Al₄B₂As₃Sb₃ (P3m1) was studied in PET-OMat-S (machine-learned potential), where its lowest optical phonon frequency at Γ (imaginary shown as negative) equals 29.89 1/cm.
Within DFT-LDA, the Mg-Cu-Ga compound Mg₄CuGa (I422) (+1.5% biaxial strain in the (100) plane) (remark: doubtful) is found to have a strain energy of 1.138 meV per atom.
Al4N3P (Pm) (-1.5% biaxial strain in the (001) plane) was studied in hybrid DFT (HSE06), where its calculated electronic band gap equals 1.4 eV.
the Ca-Ni-Pt-Ga compound Ca₂NiPtGa (Imm2) (at 3 GPa) was studied in DFT (r2SCAN), where its lowest optical phonon frequency at Γ (imaginary shown as negative) equals 104.1 1/cm.
Within DFT (r2SCAN), the Mn-Fe-Ga compound Mn₂FeGa (F-43m) (remark: doubtful) is found to have a V/N of 12 Å³/atom.
Within DFT (PBEsol), the La-Pt-Cu compound LaPt₂Cu₂ (P4/mmm) is found to have an incompressibility of 132 GPa.
Within r2SCAN+D3(BJ), SeO₂ (Aea2) is found to have a lowest optical phonon frequency at Γ (imaginary shown as negative) of -33.61 1/cm.
Within DFT (r2SCAN), MgCdZnTeSe2 (Pm) is found to have a mean Te–neighbor distance (4 nearest neighbors) of 2.711 Å and a mean Se–neighbor distance (4 nearest neighbors) of 2.594 Å.